{"formula": "MgZn3Se4", "sg": "P-43m", "case": "Ge on Se's site, an ordered alloy", "xc": "r2SCAN", "remark": "this charge state isn't settled", "Q_Bader(Ge), q = +4 [e]": 0.78, "Q_Bader(Ge), q = +1 [e]": -0.18, "Q_Bader(Ge), q = 0 [e]": -0.59, "Q_Bader(Ge), q = -1 [e]": -0.75, "Q_Bader(Ge), q = -2 [e]": -0.98}